Simulation summary

| Crystal | Case | Theory | Remark | Average cation–anion–cation bond angle between linked octahedra [degrees] | max(abs(α − 90°), abs(β − 90°), abs(γ − 90°)) [degrees] |
|---|---|---|---|---|---|
| 8-formula-unit BaZrO3 perovskite supercell with 1 Ca substituted for Ba | σ = 0, Pm, pseudocubic axes sorted a ≤ b ≤ c | r2SCAN+rVV10 | not checked against measurements; the perovskite cell's tilts and polarity may come from its cation order | 169.8 | 0.1 |
| CaTiO3-based perovskite alloy with 1 Zn on the Ti sublattice and 2 La on the Ca sublattice per 8 formula units | most favorable arrangement found, cell and ions relaxed, space group P1, referred to pseudo-cubic axes a ≤ b ≤ c | DFT (LDA) | not checked against measurements; the perovskite cell's tilts and polarity may come from its cation order | 153.7 | 1.0 |